First-principles data

| formula | case | functional | remark | result |
|---|---|---|---|---|
| amorphous InGaZnO4 generated with a cooling rate of 270 K/ps | Zn atom (neighbours O at 1.92, 1.95 and 1.97 Å; H at 1.71 Å; nearest metal In at 2.90 Å; 1.71 Å from the defect) at interstitial H (charge -1; as H on metal; nearest metals Zn at 1.7 Å, In at 1.9 Å, Ga at 2.9 Å, In at 3.1 Å and Ga at 3.5 Å) | LAK ΔSCF on r2SCAN geometries | not checked against measurements; a learned potential made the glass; usually not the lowest form at this charge; includes a lasting rearrangement of the glass; without the cell's charged background, about 0.2 eV higher per unit of positive charge | Zn 2p BE shift vs. mean Zn BE of the defect-free film -0.41 eV |
| SiO2(101) (α-cristobalite, single SiOH: 4.9 nm⁻²) | surface O atom (bonded to Si, and to Mg of the adsorbate; 0.4 Å below the adsorbate-free surface's top heavy atom) beside the adsorbed product of the step Mg-O-H* + HfCl4 → Mg-O-HfCl3* + HCl (earlier: MgCp2 binds at O-H and loses Cp as CpH, then H2O replaces the grafted group's Cp with OH, releasing CpH), coverage 0.61 × 10¹⁴ cm⁻² | HSE06 ΔSCF on r2SCAN+rVV10 geometries | its lab check passed, but had no case like this; the product may have lower forms | O 1s core-level binding energy (CLBE, from the surface's pre-adsorption vacuum level, aligned to one measured peak) 535.77 eV; ΔEB(O 1s) relative to the substrate line -2.18 eV |